{"compound": "monoclinic ZrO2", "system": "niobium dopant on a zirconium site next to the hydrogen interstitial, charge -1, spin 1/2, about C1 symmetry, nucleus: Zr with 7 O at 2.07 to 2.27 Å, 3.53 Å from the atom with the most spin", "method": "r²SCAN on HSE06 geometries", "remark": "hardly checked against measurements for such a metal; the isotropic part is numerically unsure by about 3 MHz; the isotropic part lacks core polarization; in a test radical the isotropic part was over 25% off the all-electron value", "isotropic component of the ⁹¹Zr hyperfine tensor [MHz]": -4.28}